Computed values

Calculations on PtAsBr [P3m1] with r2SCAN meta-GGA (remark: doubtful) yield a density of states within about 0.2 eV of the Fermi level of 0.072 states/eV per atom.

Calculations on ZrTaCN [P3m1, #156] with MACE-MPA-0 (machine-learned potential) (remark: without LO-TO splitting) yield a highest zone-center phonon of 642 cm-1.

Calculations on the (1 0 0) facet of In3PAs2 [C2, #5] (12.6 Å film) with DFT-LDA yield a surface energy of 0.71 J/m2.

Calculations on an atomically thin sheet of In2Al2Se3Te3 [Pm, #6] (1 layer) with PBE+D3(BJ) yield a formation energy of -0.38 eV/atom.

Calculations on the (1 0 0) facet of tetragonal SnP (11.6 Å film) with optB86b-vdW yield a work function of 4.93 eV.

Calculations on a (10-10) film of NiCdSn2 (about 7 Å thick (on the ordered crystal's own axes), with Ge for the outermost Sn) with DFT-LDA yield a work function of 4.40 eV.

With DFT (PBE), we obtain for MoWMn2Co4P4 [Pm, #6] a magnetic moment of 0.53 μB/atom.

Calculations on the (1 0 0) facet of Pb4SnS5 [I4/mmm, #139] (8.5 Å film) with HSEsol yield an ionization potential of 4.91 eV.

Calculations on a neutral Si vacancy (5-fold site) in CaBe2Ge2-type CeIr2Si2 (30-atom cell) with DFT-LDA yield a density of states within about 0.4 eV of the Fermi level of 1.285 states/eV per atom and a largest spin moment on one atom of 0.000 μB.

With DFT (PBEsol), we obtain for RuIrSi2 [P4/mmm, #123] (remark: without LO-TO splitting) a highest zone-center phonon of 419 cm-1.

With MACE-MPA-0 (machine-learned potential), we obtain for the (010) surface of Y2HfSiO7 [Cm] (9.2 Å film) a surface energy of 1.18 J/m2.

With DFT (PBEsol), we obtain for BaSrHfZrO6 [Pmmm] a mean electronic relative permittivity of 4.690.

With DFT (PBE), we obtain for the (1 0 0) facet of WCrSi4 [C2/m, #12] (11.5 Å film) (remark: doubtful: it includes the strain energy of another functional's geometry) a surface energy of 2.36 J/m2.

Calculations on the (11-20) facet of β-KBiS2 (6.2 Å film) with HSE06@PBE yield an electron affinity of 3.24 eV.

Calculations on Hg substituting for Ag (site 2 of 2) in K2Ag2SiGeO6 [C2] (1 in 6) with DFT (PBE) yield a theoretical widest gap near the Fermi level of 1.081 eV and a theoretical gap between filled and empty levels of 0.000 eV.

Experiment gives CrSi2 (C40, P6222) a work function of 3.9 eV. With LAK, we obtain for the (0001) surface of C40 CrSi2 [P6222] (4.2 Å film) (remark: doubtful) a work function of 4.29 eV.